Crystal & System & Method & Remark & Lowest single-hop barrier (charge -1, from H on metal to a hydroxyl) [eV] \\
\hline
hydrogen interstitial in a-InGaZnO₄ & average, 3 sites, each with 1 Ga + 1 Zn around it & HSE06 & a learned potential made the glass; not checked against measurements; in r2SCAN it would probably ionise first at some sites; a larger cell would probably lower r2SCAN's barrier at most sites & 1.49 \\